{"formula": "B2 ScZn", "sg": "Pm-3m", "xc": "DFT (r2SCAN)", "shear modulus μ [GPa]": 51, "Young's modulus [GPa]": 127}
{"formula": "Sc5Ge4(001)", "sg": "Pnma", "xc": "DFT (PBEsol)", "remark": "perhaps lowered by a distortion", "surface energy γ [J/m2]": 1.5}